crystal  space group  case  functional  remark  result
beta-Ga2O3  C2/m  C on O's site, charge +4, at a 4-fold site of Ga and a 3-fold site of O, C1 symmetry, local vibrational mode: the 2nd highest of 3 found about its light atoms  r²SCAN  its lab check passed, but had no case like this; further local modes may be missing  harmonic isotopic shift Δν relative to ¹²C on ¹³C labeling of the defect's C atom -41.0 cm⁻¹; ¹⁶O → ¹⁸O isotope shift of the harmonic frequency for an O atom 1.30 Å from the defect C atom -11.4 cm⁻¹
alpha-quartz silicon dioxide  -  carbon substitutional on silicon neighboring a gallium substitutional on silicon, charge -1, C1 symmetry, local vibrational mode: the 2nd highest of 5, in a phonon gap  r²SCAN  its lab check passed, but had no case like this  harmonic isotopic shift Δν relative to ¹²C on ¹³C labeling of the defect's C atom -12.4 cm⁻¹